W2VSi2Ge (space group Cmmm) by RPA@r2SCAN => formation energy 0.18 eV per atom
AlPt₂Ta (space group Pmm2) by PET-OMAD-S (machine-learned potential) => mean atomic volume 15.4 A^3/atom
BiSe₃Tl (space group R3m) by TASK => m_e* 0.27 mₑ
KLi₂RbS₂ (space group P4mm) by PET-MAD-S 1.6 (machine-learned potential) => mean phonon thermal conductivity κ_ph at a temperature of 300 K 2.000 W/mK, κ_L (⊥ c, 300 K) 2.426 W/mK, lattice thermal conductivity in the c direction at 300 K 1.148 W/mK, isotropic average of the lattice thermal conductivity tensor at 300 K in the absence of isotopic disorder 2.013 W/mK
F₃Pb (space group Fm3̄m), at the lattice parameters of SnF₃ by HSE06 => computed direct gap E_g,dir 3.303 eV
Al₂As₂BiGa (space group Cm) by AFQMC => cohesion energy 3.442 eV per atom
BaPb₄SrTe₆ (space group C2/m), uniaxially strained by -2.4% along [010] by r2SCAN => mean clamped-ion dielectric constant 12.84, n_∞ (orientational average) 3.583
Ti2N2O (space group I4/mmm) by vdW-DF3-opt1 (remark: without LO-TO splitting) => highest-frequency Γ mode without LO–TO splitting 774 cm-1
As₅Ga₄In (space group R3m) by PBEsol => formation energy -0.27 eV per atom
SiSn (space group P6̄m2), under 1.5 GPa pressure by LDA => mean atomic volume 25.9 A^3/atom
Ag2TiSTe2 (space group Cmc21) by PBEsol (remark: doubtful: a reported test of magnetic order or of stability may not show what is said of it) => mean atomic volume 22.5 A^3/atom
Cd4ZnS4Se (space group R3m) by PBEsol => hole effective mass m_h* harmonically averaged over directions 0.268 mₑ, Voigt–Reuss–Hill shear modulus 19.17 GPa, Young's modulus E in the Hill approximation 52.14 GPa, elastic tensor component C11 92.60 GPa, elastic tensor component C12 48.13 GPa